{"compound": "carbon dioxide (CO₂)", "space_group": "No. 225", "method": "r²SCAN", "remark": "doubtful: it includes the strain energy of another functional's geometry", "relative total energy (P42/mnm phase taken as zero) [meV atom⁻¹]": 3885}